Calculated properties

## amorphous In-Ga-Zn-O (In:Ga:Zn = 2:1:3), O atom (bonded to 1 In, 1 Ga and 2 Zn at 1.90 to 2.20 Å), defect-free quenched configuration #6
LAK on r2SCAN geometries results
remark: such values missed their lab check; a learned potential made the glass
quadrupole coupling C_Q of ¹⁷O: 2.33 MHz

## amorphous In-Ga-Zn-O (In:Ga:Zn = 1:2:1), O atom (bonded to 2 In, 1 Ga and 1 Zn; 3.18 Å from the defect) at interstitial H (charge +1; as a hydroxyl; nearest metals Ga at 2.5 Å, In at 2.7 Å, In at 3.0 Å, Zn at 3.0 Å and Ga at 3.1 Å)
r²SCAN results
remark: such values missed their lab check; a learned potential made the glass
quadrupole coupling C_Q of ¹⁷O: 2.35 MHz
field-gradient asymmetry η: 0.27

## amorphous Ga-Zn-O with Ga:Zn = 5:1, O atom (bonded to 2 Ga and 1 Zn; 3.92 Å from the defect) at interstitial H (charge +1; as a hydroxyl; nearest metals Ga at 2.3 Å, Ga at 2.5 Å, Zn at 2.6 Å, Ga at 2.6 Å and Zn at 3.1 Å)
HSE06 on r2SCAN geometries results
remark: such values missed their lab check; a learned potential made the glass
quadrupole coupling C_Q of ¹⁷O: 5.30 MHz

## amorphous In-Ga-Zn-O (In:Ga:Zn = 1:4:1), O atom (bonded to 1 In and 2 Ga; 2.84 Å from the defect) at interstitial H (charge -1; as a hydroxyl; nearest metals Ga at 2.4 Å, Ga at 2.7 Å, In at 2.8 Å, In at 3.0 Å and Ga at 3.1 Å)
LAK on r2SCAN geometries results
remark: such values missed their lab check; a learned potential made the glass; metals trap two of the electrons, and in HSE06 such forms are almost never as stable as charge +1
quadrupole coupling C_Q of ¹⁷O: 3.88 MHz

## amorphous In-Zn oxide (In:Zn = 1:5), O atom (bonded to 4 Zn; 3.04 Å from the defect) at an O vacancy (charge +2; the missing O was bonded to 1 In and 3 Zn; nearest metals Zn at 2.2 Å, In at 2.3 Å, Zn at 2.3 Å, Zn at 2.5 Å and Zn at 3.3 Å)
r²SCAN results
remark: such values missed their lab check; a learned potential made the glass
quadrupole coupling C_Q of ¹⁷O: 2.39 MHz
field-gradient asymmetry η: 0.81

## amorphous In-Zn-O with In:Zn = 1:2, O atom (bonded to 1 In and 3 Zn at 1.94 to 2.18 Å), defect-free quenched configuration #6
r2SCAN with semicore states results
remark: such values missed their lab check; a learned potential made the glass
quadrupole coupling C_Q of ¹⁷O: 2.69 MHz

## amorphous In-Ga-O with In:Ga = 2:1, O atom (bonded to 1 In and 2 Ga; to 2 In and 2 Ga without the defect; 2.61 Å from the defect) at interstitial H (charge -1; as a hydroxyl; nearest metals In at 2.6 Å, In at 2.6 Å, In at 2.6 Å, Ga at 2.8 Å and In at 2.9 Å)
HSE06 on r2SCAN geometries results
remark: such values missed their lab check; a learned potential made the glass; it may ionize in a larger cell; metals trap two of the electrons, and in HSE06 such forms are almost never as stable as charge +1
quadrupole coupling C_Q of ¹⁷O: 5.37 MHz

## amorphous In-Ga-Zn oxide (In:Ga:Zn = 5:1:3), O atom (bonded to 1 Ga and 2 Zn; 2.87 Å from the defect) at an O vacancy holding two H (charge 0; as two H on metals; the missing O was bonded to 2 In, 1 Ga and 1 Zn; nearest metals Zn at 2.1 Å, Ga at 2.1 Å, In at 2.2 Å, In at 2.3 Å and In at 3.4 Å)
HSE06 on r2SCAN geometries results
remark: such values missed their lab check; a learned potential made the glass; the sign means little, as η is near 1
quadrupole coupling C_Q of ¹⁷O: 4.45 MHz

## amorphous In-Ga oxide (In:Ga = 1:2), O atom (bonded to 1 In and 2 Ga; to 1 In and 3 Ga without the defect; 2.88 Å from the defect) at interstitial H (charge -1; as a hydroxyl; nearest metals Ga at 2.3 Å, In at 2.5 Å, In at 2.5 Å, In at 2.8 Å and Ga at 3.1 Å)
r²SCAN results
remark: such values missed their lab check; a learned potential made the glass; metals trap two of the electrons, and in HSE06 such forms are almost never as stable as charge +1; includes a lasting rearrangement of the glass
quadrupole coupling C_Q of ¹⁷O: 4.69 MHz
field-gradient asymmetry η: 0.57

## amorphous Ga-Zn-O with Ga:Zn = 1:1, O atom (bonded to 2 Ga and 2 Zn; to 2 Ga and 1 Zn without the defect; 3.73 Å from the defect) at an O vacancy (charge +2; the missing O was bonded to 1 Ga and 3 Zn; nearest metals Ga at 2.1 Å, Zn at 2.7 Å, Zn at 2.8 Å, Zn at 2.9 Å and Ga at 3.2 Å)
HSE06 on r2SCAN geometries results
remark: such values missed their lab check; a learned potential made the glass; includes a lasting rearrangement of the glass
quadrupole coupling C_Q of ¹⁷O: -2.80 MHz

## amorphous In-Zn oxide (In:Zn = 1:1), O atom (bonded to 2 In and 2 Zn; 2.77 Å from the defect) at an O vacancy with one H 2.2 Å away (charge -1; as H on metal; the missing O was bonded to 2 In and 1 Zn; the metals nearest to the vacant site are In at 1.6 Å, In at 1.8 Å, Zn at 2.3 Å, In at 3.2 Å and In at 3.3 Å)
HSE06 on r2SCAN geometries results
remark: such values missed their lab check; a learned potential made the glass; the structure isn't a minimum in HSE06; it may ionize in a larger cell; metals trap two of the electrons, and in HSE06 such forms are almost never as stable as charge +1
quadrupole coupling C_Q of ¹⁷O: 2.88 MHz

## In2O3 with an amorphous structure, O atom (bonded to 3 In; 2.96 Å from the defect) at interstitial H (charge -1; as H on metal; nearest metals In at 1.9 Å, In at 2.0 Å, In at 2.9 Å, In at 3.3 Å and In at 3.4 Å)
HSE06 on r2SCAN geometries results
remark: such values missed their lab check; a learned potential made the glass; the structure isn't a minimum in HSE06; usually not the lowest form at this charge
quadrupole coupling C_Q of ¹⁷O: 5.47 MHz

## amorphous In-Ga-O with In:Ga = 3:1, O atom (neighbours In at 2.08 Å (which has 6 O), In at 2.09 Å (6 O), In at 2.19 Å (6 O); 2.63 Å from the defect) at interstitial H (charge -1; as H on metal; nearest metals In at 1.8 Å, Ga at 2.1 Å, In at 2.7 Å, In at 2.9 Å and In at 3.3 Å)
LAK on r2SCAN geometries results
remark: such values missed their lab check; a learned potential made the glass; usually not the lowest form at this charge
quadrupole coupling C_Q of ¹⁷O: -3.49 MHz
field-gradient asymmetry η: 0.62

## amorphous In-Ga-Zn-O (In:Ga:Zn = 2:1:2), O atom (bonded to 1 In, 1 Ga and 1 Zn; to 2 In, 1 Ga and 1 Zn without the defect; 3.13 Å from the defect) at interstitial H (charge -1; as a hydroxyl; nearest metals Zn at 2.6 Å, Zn at 2.7 Å, In at 2.7 Å, Ga at 3.0 Å and Zn at 3.2 Å)
LAK on r2SCAN geometries results
remark: such values missed their lab check; a learned potential made the glass; it may ionize in a larger cell; metals trap two of the electrons, and in HSE06 such forms are almost never as stable as charge +1; includes a lasting rearrangement of the glass
quadrupole coupling C_Q of ¹⁷O: 3.11 MHz

## amorphous In-Ga-Zn-O (In:Ga:Zn = 4:1:1), O atom (bonded to 1 In and 2 Ga; 2.47 Å from the defect) at an O vacancy with one H 4.2 Å away (charge -1; as H on metal; the missing O was bonded to 1 In and 2 Ga; the metals nearest to the vacant site are Zn at 1.7 Å, In at 1.8 Å, In at 2.3 Å, In at 2.4 Å and Ga at 3.5 Å)
LAK on r2SCAN geometries results
remark: such values missed their lab check; a learned potential made the glass; metals trap two of the electrons, and in HSE06 such forms are almost never as stable as charge +1
quadrupole coupling C_Q of ¹⁷O: 4.33 MHz

## amorphous In-Ga-Zn oxide (In:Ga:Zn = 2:3:1), O atom (bonded to 1 In, 1 Ga and 1 Zn; 3.43 Å from the defect) at an O vacancy (charge 0; the missing O was bonded to 1 In and 2 Ga; nearest metals In at 1.3 Å, Ga at 1.8 Å, Ga at 2.4 Å, In at 3.3 Å and Zn at 3.5 Å)
HSE06 on r2SCAN geometries results
remark: such values missed their lab check; a learned potential made the glass
quadrupole coupling C_Q of ¹⁷O: 4.84 MHz

## amorphous In-Ga-Zn-O (In:Ga:Zn = 3:1:1), O atom (bonded to 2 In, 1 Ga and 1 Zn; 3.40 Å from the defect) at an O vacancy (charge 0; the missing O was bonded to 2 In and 2 Zn; nearest metals Zn at 1.4 Å, Zn at 1.5 Å, In at 2.4 Å, In at 2.6 Å and Zn at 3.6 Å)
r²SCAN results
remark: such values missed their lab check; a learned potential made the glass
quadrupole coupling C_Q of ¹⁷O: 3.08 MHz
field-gradient asymmetry η: 0.72

## amorphous In-Ga-Zn-O (In:Ga:Zn = 3:2:1), O atom (bonded to 3 In and 1 Ga at 1.95 to 2.36 Å), defect-free quenched configuration #8
LAK on r2SCAN geometries results
remark: such values missed their lab check; a learned potential made the glass
quadrupole coupling C_Q of ¹⁷O: 1.59 MHz

## amorphous In-Ga-Zn-O (In:Ga:Zn = 1:3:6), O atom (bonded to 1 Ga and 2 Zn; 2.96 Å from the defect) at an O vacancy (charge 0; the missing O was bonded to 1 Ga and 3 Zn; nearest metals Zn at 1.7 Å, Zn at 1.7 Å, Zn at 1.9 Å, Ga at 2.1 Å and Ga at 3.3 Å)
LAK on r2SCAN geometries results
remark: such values missed their lab check; a learned potential made the glass
quadrupole coupling C_Q of ¹⁷O: 4.98 MHz

## amorphous Ga-Zn-O with Ga:Zn = 2:1, O atom (bonded to 2 Ga and 1 Zn; 2.72 Å from the defect) at an O vacancy holding two H (charge +2; as one H on metal and a hydroxyl; the missing O was bonded to 2 Ga and 1 Zn; nearest metals Ga at 1.8 Å, Ga at 1.9 Å, Zn at 3.2 Å, Ga at 3.4 Å and Ga at 3.5 Å)
HSE06 on r2SCAN geometries results
remark: such values missed their lab check; a learned potential made the glass
quadrupole coupling C_Q of ¹⁷O: 5.05 MHz

## a-InGaZnO4 (cooling rate 3 K/ps), O atom (bonded to 2 Ga and 2 Zn; 2.78 Å from the defect) at interstitial H (charge -1; as a hydroxyl; nearest metals Ga at 2.4 Å, Ga at 2.4 Å, Zn at 2.6 Å, Ga at 3.2 Å and Ga at 3.3 Å)
HSE06 on r2SCAN geometries results
remark: such values missed their lab check; a learned potential made the glass; it may ionize in a larger cell; metals trap two of the electrons, and in HSE06 such forms are almost never as stable as charge +1
quadrupole coupling C_Q of ¹⁷O: 3.35 MHz

## amorphous In-Zn-O with In:Zn = 5:1, O atom (bonded to 4 In; 2.39 Å from the defect) at an O vacancy with one H 4.1 Å away (charge +1; as H on metal; the missing O was bonded to 4 In; the metals nearest to the vacant site are In at 2.2 Å, In at 2.3 Å, In at 2.5 Å, In at 2.7 Å and Zn at 2.9 Å)
HSE06 on r2SCAN geometries results
remark: such values missed their lab check; a learned potential made the glass
quadrupole coupling C_Q of ¹⁷O: 2.52 MHz

## amorphous Ga-Zn oxide (Ga:Zn = 1:2), O atom (bonded to 4 Zn; 3.63 Å from the defect) at interstitial H (charge -1; as a hydroxyl; nearest metals Zn at 2.2 Å, Zn at 2.4 Å, Zn at 2.4 Å, Zn at 2.4 Å and Zn at 2.7 Å)
LAK on r2SCAN geometries results
remark: such values missed their lab check; a learned potential made the glass; metals trap two of the electrons, and in HSE06 such forms are almost never as stable as charge +1; includes a lasting rearrangement of the glass
quadrupole coupling C_Q of ¹⁷O: -2.04 MHz

## amorphous In-Ga-Zn-O (In:Ga:Zn = 2:1:1), O atom (bonded to 2 In and 2 Ga at 1.85 to 2.39 Å), defect-free quenched configuration #8
r2SCAN with semicore states results
remark: such values missed their lab check; a learned potential made the glass
quadrupole coupling C_Q of ¹⁷O: -3.05 MHz

## amorphous In-Ga-O with In:Ga = 1:5, O atom (of a hydroxyl; neighbours Ga at 1.82 Å (which has 4 O), Ga at 2.05 Å (6 O); H at 0.980 Å; 0.98 Å from the defect) at interstitial H (charge -1; as a hydroxyl; nearest metals Ga at 2.3 Å, Ga at 2.6 Å, In at 2.7 Å, Ga at 2.8 Å and Ga at 3.1 Å)
r²SCAN results
remark: such values missed their lab check; a learned potential made the glass; metals trap two of the electrons, and in HSE06 such forms are almost never as stable as charge +1
quadrupole coupling C_Q of ¹⁷O: 5.98 MHz
field-gradient asymmetry η: 0.78

## amorphous Ga-Zn oxide (Ga:Zn = 1:5), O atom (bonded to 1 Ga and 2 Zn; 2.82 Å from the defect) at an O vacancy with one H 2.3 Å away (charge -1; as H on metal; the missing O was bonded to 2 Ga and 1 Zn; the metals nearest to the vacant site are Ga at 1.6 Å, Ga at 1.8 Å, Zn at 2.5 Å, Zn at 2.9 Å and Zn at 3.3 Å)
LAK on r2SCAN geometries results
remark: such values missed their lab check; a learned potential made the glass; metals trap two of the electrons, and in HSE06 such forms are almost never as stable as charge +1
quadrupole coupling C_Q of ¹⁷O: 4.37 MHz

## amorphous In-Ga-Zn-O (In:Ga:Zn = 1:1:2), O atom (bonded to 2 In, 1 Ga and 1 Zn; 2.94 Å from the defect) at an O vacancy holding two H (charge 0; as two H on metals; the missing O was bonded to 1 In, 1 Ga and 2 Zn; nearest metals In at 2.1 Å, Zn at 2.1 Å, Zn at 2.1 Å, Ga at 2.5 Å and Zn at 3.4 Å)
LAK on r2SCAN geometries results
remark: such values missed their lab check; a learned potential made the glass
quadrupole coupling C_Q of ¹⁷O: 3.47 MHz

## amorphous Ga2O3, O atom (bonded to 3 Ga; 2.86 Å from the defect) at an O vacancy (charge 0; the missing O was bonded to 3 Ga; nearest metals Ga at 1.6 Å, Ga at 1.7 Å, Ga at 1.8 Å, Ga at 3.2 Å and Ga at 3.4 Å)
HSE06 on r2SCAN geometries results
remark: such values missed their lab check; a learned potential made the glass
quadrupole coupling C_Q of ¹⁷O: 4.43 MHz

## amorphous In-Zn-O with In:Zn = 2:1, O atom (bonded to 4 In; 3.89 Å from the defect) at an O vacancy holding two H (charge +2; as one H on metal and a hydroxyl; the missing O was bonded to 2 In and 2 Zn; nearest metals Zn at 2.2 Å, In at 2.2 Å, Zn at 2.3 Å, In at 2.6 Å and In at 2.9 Å)
LAK on r2SCAN geometries results
remark: such values missed their lab check; a learned potential made the glass; includes a lasting rearrangement of the glass; the sign means little, as η is near 1
quadrupole coupling C_Q of ¹⁷O: 1.03 MHz

## amorphous In-Ga-Zn-O (In:Ga:Zn = 10:1:1), O atom (bonded to 3 In and 1 Zn at 1.95 to 2.50 Å), defect-free quenched configuration #6
r2SCAN with semicore states results
remark: such values missed their lab check; a learned potential made the glass
quadrupole coupling C_Q of ¹⁷O: 4.25 MHz

## amorphous In-Zn-O with In:Zn = 1:3, O atom (neighbours Zn at 1.92 Å (which has 4 O), Zn at 1.98 Å (4 O), Zn at 2.04 Å (4 O), Zn at 2.14 Å (4 O); 2.38 Å from the defect) at an O vacancy holding two H (charge 0; as two H on metals; the missing O was bonded to 4 Zn; nearest metals Zn at 1.7 Å, Zn at 2.0 Å, Zn at 2.5 Å, Zn at 3.1 Å and Zn at 3.4 Å)
r²SCAN results
remark: such values missed their lab check; a learned potential made the glass; includes a lasting rearrangement of the glass; the sign means little, as η is near 1
quadrupole coupling C_Q of ¹⁷O: -2.75 MHz
field-gradient asymmetry η: 0.99